Hg1 P2 (100) (Pna2₁), 9.8 Å thick film by HSE → electron affinity χ 3.31 eV
Ca2Cr3O8 (C2/m), (110) surface, 15.3 Å film by HSE (remark: doubtful: the cells may be in different spin or electronic states, so their differences needn't come from the stated change) → theoretical bandgap energy 1.15 eV
Co1 O6 Pt1 Sr2 (100) (I4/m), 10.5 Å thick film by r²SCAN (remark: doubtful) → E_surf 1.05 J/m^2
durangite (NaAlAsO₄F), (010) slab, 8.5 Å thick film by SevenNet-l3i5+D3(BJ) (machine-learned potential) → E_surf 2.37 J/m^2
CsBeBr3 (Cmc21), (010) surface, 7.1 Å film by HSE → theoretical smallest valence-to-conduction band gap at the same k-point 5.775 eV
Ag5 Au1 (110) (P4/mmm), 8.1 Å thick film by HSE (remark: doubtful) → density of states N(E) averaged over approximately E_F ± 0.2 eV 0.268 states/eV per atom
YSc4InN6 (P3m1), neutral N vacancy (site 3 of 6), 36-atom cell, from the pure elements by GGA-PBEsol → formation enthalpy 3.44 eV
Ga1 I3 Na2 (Immm), Br_I center (site 2 of 2), 1-in-27 replacement by LDA (remark: doubtful: it includes the strain energy of another functional's geometry) → substitutional energy -0.37 eV
Cr1 Ru3 (112̄0) (P6̄m2), 8.0 Å thick film by r²SCAN → density of states N(E) averaged over approximately E_F ± 0.2 eV 1.059 states/eV per atom
H6 Ir1 K2 Na1 (Fm3̄m) by LDA (remark: doubtful: it includes the strain energy of another functional's geometry) → ΔE_f -0.50 eV atom⁻¹
Au3 In3 Sn1 (R3̄) by PET-OMat-S (machine-learned potential) → lowest optical-branch frequency at the BZ center (negative for an imaginary mode) 25.77 cm⁻¹
Ca2IrAgC (P4/mmm), Pb substituting for Ag, 1 in 6 by r²SCAN → a-axis lattice constant 5.142 Å, length of lattice vector c 3.832 Å, mean dopant–neighbour distance over the 8 closest atoms 3.256 Å, relative change in volume per atom 0.435 %
Hg1 I2 Pb2 S2 (010) (C2/m), 4.4 Å thick film by HSE → electron affinity χ 3.23 eV
Au1 Br6 Cu1 Rb2 (I4/mmm) by GGA-PBEsol → ΔE_f -1.02 eV atom⁻¹
Cl4 Cs2 O2 Os1 (100) (I4/mmm), 7.2 Å thick film by HSE → VBM depth below vacuum 6.98 eV
Nb5Mo (P4/mmm) by r²SCAN → a-axis lattice constant 3.260 Å, length of lattice vector c 9.896 Å
Y4SbAsSe2 (P2/m) by BEEF-vdW → density of states N(E) averaged over approximately E_F ± 0.4 eV 0.380 states/eV per atom
Al4 As7 Ga4 P1 (R3), V_Ga× center (site 1 of 2), supercell size: 32 atoms by HSE → theoretical maximum bandgap in the neighbourhood of the Fermi energy 0.594 eV, theoretical occupied-unoccupied gap 0.000 eV
Al3 Rh2 Ti1 (110) (P4/mmm), 4.2 Å thick film by r²SCAN → E_surf 1.95 J/m^2
Co2 Ge1 Nb2 Si1 (P4̄m2) by MACE-MPA-0 (machine-learned potential) → elastic Debye temperature θ_D 449.3 K
Ga2 Hg1 Se2 Te2 (P1) by WC → theoretical bandgap energy 0.68 eV
Zn3BiI3 (Pm) by SevenNet-0 (machine-learned potential) → B_0 16 GPa
Co2 La1 Ru1 (112̄0) (R3m), 4.1 Å thick film by GGA-PBEsol → work function Φ 3.93 eV
Ca3Y3P3Te2S (Cm) by HSE → theoretical density 4.082 g/cm^3, avg. NN distance r_NN 2.863 Å, a-axis lattice constant 7.209 Å, lattice constant b 12.48 Å, length of lattice vector c 7.342 Å, conventional unit cell angle β 109.1 °
CsCl-type CoSi, In_Co center, doped with 3.12% indium by PBEsol+DMFT → long-time d-shell moment in the paramagnet (maximum over sites) 0.266 μB, max. instantaneous d moment 1.320 μB
As1 Sb1 Sn1 Sr2 (P1̄), Sr_Sb× center, supercell size: 30 atoms by GGA-PBEsol → theoretical maximum bandgap in the neighbourhood of the Fermi energy 0.284 eV, theoretical occupied-unoccupied gap 0.000 eV
ordered Cs₀.₅Li₀.₅I (Immm) by r²SCAN → a-axis lattice constant 4.739 Å, lattice constant b 8.317 Å, length of lattice vector c 17.46 Å
Au1 Ca2 Ga1 (Fm3̄m), Cd_Ga center, 1-in-8 replacement by HSE → density of states N(E) averaged over approximately E_F ± 0.4 eV 0.474 states/eV per atom
Ba3 Cl2 O5 Tb2 (I4/mmm) by PBEsol+U (remark: doubtful) → theoretical maximum bandgap in the neighbourhood of the Fermi energy 3.355 eV
NbW2 (Cmmm), (010) surface, 13.5 Å film by HISS → density of states N(E) averaged over approximately E_F ± 0.2 eV 0.500 states/eV per atom
P1 Pt5 Tl1 (P4/mmm), Tl_Pt× center (11-fold site), supercell size: 28 atoms by GGA-PBEsol → density of states N(E) averaged over approximately E_F ± 0.4 eV 0.338 states/eV per atom
Sc6SbSe5 (C2/m), (010) surface, 17.4 Å film by PET-OMat-S (machine-learned potential) → E_surf 0.76 J/m^2